Calculated properties

r2SCAN gives LuMo$_2$Al$_4$ (I4/mmm) a total magnetic moment per atom of 0.00 Bohr magnetons per atom. r²SCAN+rVV10 gives K2RuF6 (C2/m) a total magnetic moment per atom of 0.00 Bohr magnetons per atom. PBE gives Na$_3$UN$_3$ (Pm$\bar{3}$m) a D$_{calc}$ of 5.82 g/cm3, a decomposition energy (negative if stable) of 70 meV/atom and an atomization energy per atom of 4.14 eV atom⁻¹. r²SCAN+U gives Li$_5$Fe$_3$F$_{12}$ (P1) (remark: the magnetic order is undecided) a total magnetic moment per atom of 0.15 Bohr magnetons per atom. r²SCAN+rVV10 predicts that RhCo2Cl6 (Pnnm, no. 58) has a D$_{calc}$ of 4.07 g/cm3, a decomposition energy (negative if stable) of 89 meV/atom and an atomization energy per atom of 3.54 eV atom⁻¹. r²SCAN+rVV10 predicts that LiCO$_2$Br (I4/m) has a D$_{calc}$ of 2.23 g/cm3, a decomposition energy (negative if stable) of 46 meV/atom and an atomization energy per atom of 4.78 eV atom⁻¹. r2SCAN predicts that KV(SO$_4$)$_2$ (R$\bar{3}$) has a theoretical band-gap energy of 1.02 eV. PBE gives ScCrB$_4$ (Cmmm) a D$_{calc}$ of 4.33 g/cm3, a decomposition energy (negative if stable) of 8 meV/atom, an atomization energy per atom of 6.24 eV atom⁻¹ and a DOS at E$_F$ of 0.07 per eV per atom. PBE predicts that ErPdSn (P-62m) has a bulk modulus K of 97 GPa. the learned potential PET-OMATPES, at its own relaxed structure and not DFT's predicts that Mg$_6$Co$_{16}$Si$_7$ (Fm$\bar{3}$m) has an equilibrium volume predicted by a machine-learned interatomic potential of 12.00 A^3/atom, a MLIP formation energy (MLIP-relaxed structures) of -0.296 eV atom⁻¹ and a MLIP energy above competing phases (MLIP-relaxed structures) of -32 meV/atom. r²SCAN+rVV10 predicts that CuBe$_3$S$_4$ (I$\bar{4}$2m) has a D$_{calc}$ of 3.02 g/cm3, a decomposition energy (negative if stable) of 80 meV/atom, an atomization energy per atom of 4.43 eV atom⁻¹ and a DOS at E$_F$ of 0.37 per eV per atom. r2SCAN gives ScTa2Au2 (I4/mmm) a total magnetic moment per atom of 0.00 Bohr magnetons per atom. r2SCAN gives CeB$_2$C (Pmma) a ΔE$_f$ of -0.58 eV atom⁻¹. the RPA on formation and cohesion (on PBEsol's orbitals) predicts that SrB$_2$S$_4$ (R$\bar{3}$) has an E$_{coh}$ (RPA) of 4.41 eV atom⁻¹ and a formation energy in the random phase approximation of -1.10 eV atom⁻¹. r²SCAN+rVV10 gives TlTaS$_3$ (Pnma) a bulk modulus K of 40 GPa. r2SCAN gives KBe2H5 (C2) a volume of 11.0 A^3/atom.